First-principles data

According to DFT (PBEsol), La<sub>2</sub>SH<sub>4</sub> (R-3m, rhombohedral) has a hole effective mass m<sub>h</sub>* harmonically averaged over directions of 0.312 m_0, a Voigt–Reuss–Hill shear modulus of 46.07 GPa, a modulus of elasticity (Hill average) of 115.6 GPa, an elastic constant C<sub>11</sub> of 165.6 GPa and an elastic constant C<sub>12</sub> of 50.09 GPa.

According to SCAN, ordered Ga<sub>0.2</sub>Al<sub>0.8</sub>P (I-4m2, tetragonal) has a hole effective mass m<sub>h</sub>* harmonically averaged over directions of 0.336 m_0.

According to PBEsol+D3, BiPTe2I2 (Pm) has a hole effective mass m<sub>h</sub>* harmonically averaged over directions of 0.394 m_0.

According to DFT (PBEsol), Cs3AgBr4 (Pm-3m) (remark: doubtful) has a hole effective mass m<sub>h</sub>* harmonically averaged over directions of 1.264 m_0.